DFT results

HISS predicts that a neutral H interstitial defect in zirconium titanium molybdenum nitride (ZrTi₂MoN₂) [P2/m] (calculated in a cell of 24 atoms) has a near-Fermi-level density of states (DOS, window half-width ≈ 0.4 eV) of 0.286 states/eV per atom. PBEsol gives MgRb₂Cl₂I₂(100) [I4/mmm] (d_slab = 10.2 Å) an E_vac − E_VBM of 5.48 eV. HSE06 predicts that intermetallic Ca₁₀LiIn [P1̄] has a calculated electronic band gap of 0.00 eV. r2SCAN+rVV10+SOC gives Zr₂Hf₂S₅Te₃ [P1] a near-Fermi-level density of states (DOS, window half-width ≈ 0.4 eV) of 0.171 states/eV per atom. r2SCAN predicts that a (112̄0)-oriented surface of potassium lanthanum bromide (K₃LaBr₆) [R3̄] (d_slab = 16.5 Å) has a specific surface energy of 0.22 J m⁻². r2SCAN gives ZnTi₄GeC₂(112̄0) [P6̄m2] (d_slab = 7.6 Å) a work function Φ of 3.37 eV. PET-OMat-S (machine-learned potential) predicts that intermetallic Zr₄CoPd [P4/mcc] has a C44 of 22.02 GPa, a Voigt-Reuss-Hill Poisson ratio ν_VRH of 0.429, a vL (polycrystal) of 4.263 km/s, an aggregate shear-wave velocity VS of 1.503 km/s and a Debye temperature ΘD from the average sound velocity of 189.3 K. HSE06 predicts that a Si-for-Sb substitution in Ga₄P₃Sb [P1] (1-in-4 replacement) (remark: doubtful: the cell isn't fully relaxed) has a calculated largest energy gap near the Fermi level of 0.808 eV and a calculated HOMO-LUMO gap of 0.000 eV.